DFT results

* N_Ti defect at a depth of 4.2 Å in Si-terminated C49-TiSi2(021), axes a < c < b, N relaxes off the site: RPBE on rescaled rev-vdW-DF2 geometries (remark: the same calculation in rev-vdW-DF2 missed its lab check on pure metals; the real surface would probably be partly covered by its own adatoms) energy change on replacing one titanium atom with nitrogen drawn from gaseous NH3 less 3/2 H2, the removed atom going to solid titanium 3.77 eV, segregation energy E_seg with respect to the same type of site at a depth of 4.5 Å (negative if this site is favoured) -0.31 eV
* one V adatom on free-standing monolayer 1H-MoS2 with a 21.8° pentagon-heptagon tilt boundary containing Mo-Mo bonds, adatom at its adsorption site, supercell with 120 sheet atoms: r2SCAN+rVV10 (remark: the cell has a second, opposite boundary) E_HOMO vs. vacuum level on the side with the atom -5.40 eV, LUMO energy referenced to vacuum at the atom-bearing face -5.14 eV
* CHC adsorbed on Si-terminated MnP-type RhSi(011) (axes b < a < c): rev-vdW-DF2 (remark: this method missed its lab check) formation energy ΔEf with respect to gaseous CH4 and H2 3.32 eV
* W(CO)6 adsorbate on the clean (110) surface of tantalum, coverage 0.81 per nm², reacted: split into WC5O5 (on Ta) and CO (on Ta), 1 W-C bond opened: r2SCAN+rVV10 (remark: this method missed its lab check; other products may be lower) energy change on reactive adsorption of the gas-phase molecule (negative if exothermic) -9.87 eV
* an O vacancy with added H near the interface of amorphous Al2O3 on amorphous InGaZn4O7, 1.0 Å into the amorphous InGaZn4O7 from interface 1: hybrid DFT (HSE06) (remark: one site in one model; not checked against measurements) binding energy with respect to atomic H (positive = exothermic binding), q = +1 → +1 3.39 eV
* B at the Σ7 (0001) twist grain boundary in hcp Ru, interstitial, 0.75 solute atoms per nm²: LAK + Landauer transport (remark: the same calculation in r2SCAN missed its lab check on pure metals' clean boundaries; the solute changed the boundary's structure; may not be converged) added area-specific resistance vs. the undoped boundary -0.020 fΩ m², specific resistance 0.613 fΩ m², mean electron reflectivity 50.9 %, Landauer G/A 0.8310 ×10¹⁵ S/m²
* an isolated pair of neutral H and Xe atoms, lowest electronic state found, head-on collision, by centre-of-mass energy: scalar-relativistic r2SCAN (remark: not checked against measurements) distance of closest approach at 1 eV 1.783 angstrom, distance of closest approach at 3 eV 1.449 angstrom, distance of closest approach at 10 eV 1.113 angstrom, distance of closest approach at 30 eV 0.839 angstrom, distance of closest approach at 100 eV 0.568 angstrom, distance of closest approach at 300 eV 0.3684 angstrom
* interstitial F at the Σ7 (321)[-111] symmetric tilt grain boundary in CsCl-type RuAl, 1.0 solute atoms/nm²: DFT (r2SCAN) (remark: not checked against measurements) segregation energy from the same sort of site in bulk RuAl (negative if bound) at the most stable site -2.19 eV
* gaseous BiH3: PBE0-D3(BJ) magnitude of the dipole moment 1.04 D, energy of the highest occupied molecular orbital -7.70 eV, computed HOMO-LUMO separation 7.14 eV, vibrational zero-point energy 46.7 kJ mol⁻¹, absolute entropy at 298 K (standard state) 241 J/(mol K), harmonic ν̃ of the most intense IR band 1839 cm⁻¹
* amorphous In2O3, O atom (bonded to 4 In; 3.74 Å from the defect) at interstitial H (charge +1; as a hydroxyl; nearest metals In at 2.6 Å, In at 2.6 Å, In at 2.8 Å, In at 2.8 Å and In at 3.5 Å): DFT (r2SCAN) (remark: such values missed their lab check; a learned potential made the glass) ¹⁷O quadrupolar coupling constant C_Q -3.00 MHz, quadrupolar asymmetry 0.52
* L10 titanium aluminide: r2SCAN (VASP) (remark: not checked against measurements) (ρ₀λ)_a, constant mean free path 8.55 ×10⁻¹⁶ Ω m², ρ₀λ product along c (constant mean free path approximation) 10.7 ×10⁻¹⁶ Ω m², ρλ averaged over directions at constant λ 9.16 ×10⁻¹⁶ Ω m²
* am-HfO2 with a surface OH concentration of 6.7 per nm², C atom (bonded to 3 H and C) of intact adsorbed EtOH, at a coverage of 0.84/nm²: r2SCAN ΔSCF on r2SCAN+rVV10 geometries (remark: its lab check passed, but had no case like this; one small patch, and a learned potential made the glass) C 1s binding energy (referenced to the vacuum level of the adsorbate-free surface, calibrated to one measured line) 289.70 eV
* wurtzite AlN with Be on 12.5% of the cation sites and compensating vacancies on 4.17% of the N sites, stress-free, one quasi-random Al42Be6N46 cell: DFT (LDA) longitudinal acoustic velocity along c (open circuit) 10.70 km/s
* tetragonal P42/nmc HfO2 with Y and Nb substituting 12.5% and 12.5% of the cations, respectively, relaxed lattice parameters and positions (zero stress), one Hf24Y4Nb4O64 SQS, no configurational averaging: hybrid DFT (HSE06) (remark: not checked against measurements; the tetragonal cell is distorted, and is tetragonal only on average) computed band gap (counting any defect levels) 4.90 eV
* amorphous InGaZnO_x (In/Ga/Zn molar ratio 3/1/2), O atom (bonded to 1 In, 1 Ga and 1 Zn at 1.84 to 2.10 Å), melt-quench model no. 4, without defects: r2SCAN with semicore states (remark: such values missed their lab check; a learned potential made the glass) ¹⁷O quadrupolar coupling constant C_Q 5.88 MHz
* LiF (100) surface, reaction Li(NH3)* + F* → Li vacancy + LiF(NH3)(g) at a top Li atom (originally bonded to 5 F), 1.18 nm² slab cell: ωB97M-V//r2SCAN+rVV10 (remark: not checked against measurements) etch product desorption energy 3.57 eV
* Cl adsorbed on clean Ag(100), coverage 12.0 nm⁻², 1.33 nm² slab cell: rev-vdW-DF2//r2SCAN+rVV10 (remark: a rebuilt layer, which a real surface needn't reach; r2SCAN+rVV10 missed its lab check on level shifts) work function 5.77 eV, Φ(modified) − Φ(unmodified) 1.24 eV
* Si dangling bond (backed by two O and one Si) with added O near the interface of SiO2 on Si(110), depth in a-SiO2 = 1.4 Å, relative to interface 1: hybrid DFT (HSE06) (remark: one site in one model; the site was built around H, so may be tight; a lower structure may be missing; the passivant also bonds to other atoms; not checked against measurements) E(products) − E(reactants) for passivation by atom exchange with molecular O2, with εF at silicon midgap -4.66 eV, passivation reaction energy (negative if exothermic) from H2O, releasing H2 (Fermi level at mid-gap of Si) -2.05 eV
* one Y atom on free-standing monolayer h-BN with a 21.8° tilt boundary of pentagons and heptagons, with B-B bonds: HSE06+rVV10 on r2SCAN+rVV10 geometries (remark: the same calculation in r2SCAN+rVV10 missed its lab check) adsorption energy at the most stable site, relative to the isolated atom (positive = bound) 1.95 eV, energy at the top of the pass-through barrier, relative to the atom far from the sheet 2.82 eV, ΔE at the most stable site, relative to an adatom on the defect-free sheet -1.42 eV, transition-state energy of through-layer migration, adatom on the pristine layer as reference 3.35 eV
* freestanding (110)-oriented tetragonal ZrO2 (P42/nmc) thin film with a thickness of 6 cation layers, reference cell for hkl: 3.6 × 3.6 × 5.2 Å, adsorbate loading per face: 4 H2O per 26 Å²: r2SCAN+rVV10 (remark: not checked against measurements) mean QTAIM charge of the cations in cation plane 1 from the surface (top and bottom averaged) 2.72 e, mean QTAIM charge of the cations in cation plane 2 from the surface (top and bottom averaged) 2.68 e, mean QTAIM charge of the cations in cation plane 3 from the surface (top and bottom averaged) 2.69 e
* electron-attachment-induced fragmentation of vapor-phase MoFCl2 into MoCl2⁻ and neutral F: CCSD(T)//ωB97X-D3(BJ) (remark: not checked against measurements) reaction threshold energy from thermochemistry at 0 K 2.76 eV
* CF3S⁺ (rearranged) + H + 2e⁻ channel in the electron ionization of gas-phase CF3SH, parent molecule: trifluoromethanethiol: B2GP-PLYP-D3(BJ)//ωB97X-D3(BJ) (remark: not checked against measurements) reaction threshold energy from thermochemistry at 0 K 13.16 eV
* gas-phase oxidative addition Ru(cod)(CO)2 + NH3 → RuH(NH2)(cod)(CO)2, cod: 1,5-cyclooctadiene: ωB97M-V//ωB97X-D3(BJ) (remark: this method missed its lab check on transition metals' reaction enthalpies) H(products) − H(reactants) at 298 K -10.5 kJ mol⁻¹, ΔG_rxn (100 °C, 1 bar) 49.8 kJ mol⁻¹, ΔG_rxn (200 °C, 1 bar) 65.7 kJ mol⁻¹, ΔG_rxn (300 °C, 1 bar) 81.4 kJ mol⁻¹, ΔG_rxn (400 °C, 1 bar) 96.9 kJ mol⁻¹
* NbCl5 adsorbate on the clean (111) surface of copper, not dissociated, surface concentration 1.14E14 cm-2: r2SCAN+rVV10 adsorption-induced deformation energy of the surface 0.15 eV, adsorbate contribution to the deformation energy 1.76 eV, interaction energy between the distorted adsorbate and distorted surface -4.08 eV, nonlocal vdW term of the adsorption energy -0.80 eV, change in vibrational zero-point energy (ZPE) due to adsorption -0.01 eV, highest-frequency harmonic mode of the adsorbate 382 cm⁻¹
* gas-phase reaction Ta(NEt)(NEt2)3 → Ta(NEt)(NEt2)2 + NEt2: r2SCAN-D4//PBE0-D3(BJ) (remark: not checked against measurements) bond strength as the dissociation enthalpy at T = 298 K 353.1 kJ mol⁻¹
* OH-terminated α-cristobalite SiO2(101) bearing 4.9 single Si–OH groups per square nanometer, N atom (in C8H26N4Zr; bonded to H, 2 C and Zr; donating an H bond to O) of reacted Zr(NMe2)4 (turned into C8H26N4Zr (with H2 from the slab, on O)), at a coverage of 0.61/nm²: HSE06 ΔSCF on r2SCAN+rVV10 geometries (remark: its lab check passed, but had no case like this; other products may be lower) N 1s binding energy (referenced to the vacuum level of the adsorbate-free surface, calibrated to one measured line) 404.73 eV
* Al3O3N (amorphous), one H2 molecule, site of lowest insertion energy in one supercell, nearest atom of the unperturbed glass 2.21 Å from its center, tightest contact H–O 2.04 Å: rev-vdW-DF2 on r2SCAN+rVV10 geometries (remark: not checked against measurements; a learned potential made the glass; for the intact gas, which may also react with the glass) solution energy (relative to the free gas, negative if bound) 0.66 eV
* the gas-phase dissociative electron attachment e⁻ + BF2(OH) → BF(OH)⁻ + F: CCSD(T)//ωB97X-D3(BJ) (remark: not checked against measurements) reaction threshold energy from thermochemistry at 0 K 6.45 eV
* MoCl2 adspecies on the Si termination of Mo3Si(110): optB88-vdW//rev-vdW-DF2 (remark: the same calculation in rev-vdW-DF2 missed its lab check) formation energy with Mo(s), HCl(g) and H2(g) as reference states -2.18 eV
* amorphous In-Ga-Zn oxide (In:Ga:Zn = 5:1:3), In atom (bonded to 5 O; 2.82 Å from the defect) at interstitial H (charge -1; as a hydroxyl; nearest metals Zn at 2.6 Å, In at 2.8 Å, In at 2.9 Å, In at 3.1 Å and In at 3.1 Å): DFT (r2SCAN) (remark: not checked against measurements; a learned potential made the glass; metals trap two of the electrons, and in HSE06 such forms are almost never as stable as charge +1; includes a lasting rearrangement of the glass; without the cell's charged background, about 0.2 eV higher per unit of positive charge; with the core hole its sign may differ) initial-state chemical shift of the In 1s binding energy from its mean in the defect-free film -0.01 eV, initial-state In 1s core-level binding energy shift relative to the same atom in the defect-free structure -0.22 eV
* wurtzite-structure AlN with 16.7% of its cation sites occupied by Sc, (0001) film, -3% biaxial strain, Al40Sc8N48 SQS cell, homogeneous polarization switching via the h-BN-like structure: DFT (r2SCAN) (remark: the same calculation in r2SCAN+rVV10 missed its lab check; real films switch at far lower fields) ideal coercive field from the steepest point of the switching energy profile, forward 45.0 MV/cm, intrinsic coercive field for backward switching, from the steepest slope of the energy path 45.2 MV/cm
* zincite (zinc oxide), Cr_Zn defect, charge +2, spin 1, about C3v symmetry, nucleus: Zn with 4 O at 1.93 to 2.13 Å, 3.27 Å from the atom with the most spin, mean of 3 alike: DD-PBE0 on HSE06 geometries (remark: the isotropic part lacks core polarization) ⁶⁷Zn isotropic hyperfine interaction A_iso 1.96 MHz, ⁶⁷Zn dipolar hyperfine coupling T (A∥ = a_iso + 2T) 0.26 MHz